Calculated properties

Y2CoAg (space group P4/mmm)
functional: PET-OMat-S (machine-learned potential)
volume: 21.5 Å^3/atom